According to optB88-vdW, Ge5Te6 (R-3m) (+1% biaxial strain in the (0001) plane) has a density of states within about 0.4 eV of the Fermi level of 0.510 states/eV per atom.
At the r2SCAN+rVV10 level, NbPt4Se8Te2 (P3m1) (at 0.5 GPa) shows a density of states within about 0.4 eV of the Fermi level of 0.318 states/eV per atom.